First-principles data

| crystal | functional | shortest distance across [Å] | interface dipole [eV] |
|---|---|---|---|
| fcc Ni(111) grown on trigonal La2O3(0001) | r2SCAN+rVV10 | 2.12 | 2.13 |
| monoclinic CuAl(11-2) grown on hexagonal MoS2(0001) | r2SCAN+rVV10 | 2.29 | -0.365 |
| hexagonal C(0001) grown on TiO2(110) (P42/mnm) | r2SCAN+rVV10 | 2.96 | -1.08 |
| Fm-3m TaC(100) on R3m InGaZnO4(11-20) | r2SCAN+rVV10 | 2.05 | -0.491 |